Calculated properties

Crystal	Symmetry	System	Method	Remark	Result
Ta<sub>6</sub>InPb	Pm-3	neutral indium on the lead site (InPb), 32 atoms per supercell	PBE	doubtful	density of states within about 0.4 eV of the Fermi energy 1.135 states/eV per atom
IrO<sub>2</sub>	P4<sub>2</sub>/mnm	neutral oxygen self-interstitial (O<sub>i</sub>), 24 atoms per supercell	PBE	-	density of states within about 0.4 eV of the Fermi energy 0.446 states/eV per atom
Cd<sub>6</sub>SnSb	P4/mmm	lead replacing tin (PbSn), 1 of 4 replaced	revPBE	doubtful	density of states within about 0.4 eV of the Fermi energy 0.301 states/eV per atom
MgAl3B8	Pmmm	neutral B vacancy (site 3 of 3), 48-atom cell	PBE	-	density of states within about 0.4 eV of the Fermi energy 0.161 states/eV per atom
AgSnSe<sub>2</sub>	R-3m	chlorine replacing selenium (ClSe), 1 of 14 replaced	AM05	-	density of states within about 0.4 eV of the Fermi energy 0.291 states/eV per atom
Cs<sub>4</sub>Au<sub>7</sub>Sn<sub>2</sub>	R-3m	aluminum replacing tin (AlSn), 1 of 4 replaced	PBEsol	-	density of states within about 0.4 eV of the Fermi energy 0.243 states/eV per atom
Li<sub>3</sub>Ag<sub>3</sub>Sn<sub>2</sub>	Pmmm	-	rSCAN	-	density of states within about 0.4 eV of the Fermi energy 0.297 states/eV per atom
ordered TiSi<sub>0.875</sub>Ge<sub>0.125</sub>	C2/m	neutral titanium vacancy (VTi) (site 1 of 3), 32 atoms per supercell	r²SCAN+rVV10	-	density of states within about 0.4 eV of the Fermi energy 0.567 states/eV per atom
ordered Ta<sub>0.5</sub>Nb<sub>0.5</sub>C	P-6m2	-	PBE	-	density of states within about 0.4 eV of the Fermi energy 0.741 states/eV per atom
Hf<sub>6</sub>C<sub>5</sub>	C2/m	chlorine replacing carbon (ClC) (site 3 of 3), 6.67% Cl substitution	PBE	-	density of states within about 0.4 eV of the Fermi energy 0.283 states/eV per atom
B2 YZn	Pm-3m	-	PBEsol	-	density of states within about 0.4 eV of the Fermi energy 0.905 states/eV per atom
Mn6CuAlC2	P4/mmm	Ti substituting for Mn (site 1 of 3), 1 in 24	PBEsol	-	density of states within about 0.4 eV of the Fermi energy 0.858 states/eV per atom; spin polarisation near the Fermi level -11.60 %; net μ<sub>spin</sub> per cell 36.42 Bohr magnetons; largest single-site spin moment (m<sub>max</sub>) 2.381 Bohr magnetons
ordered TiGe<sub>0.75</sub>Si<sub>1.25</sub>	C2	neutral titanium on the germanium site (TiGe) (site 3 of 3), 36 atoms per supercell	PBEsol	-	density of states within about 0.4 eV of the Fermi energy 0.437 states/eV per atom
Si<sub>8</sub>GeCSn<sub>6</sub>	Cm	-	PBE	-	density of states within about 0.4 eV of the Fermi energy 0.220 states/eV per atom
Na2Au	I4/mcm	neutral Na vacancy, 24-atom cell	PBEsol	-	density of states within about 0.4 eV of the Fermi energy 0.311 states/eV per atom
HfTi3N2	Pmn21	C substituting for N (next to 2 Hf and 4 Ti), 25% C	WC	-	density of states within about 0.4 eV of the Fermi energy 0.555 states/eV per atom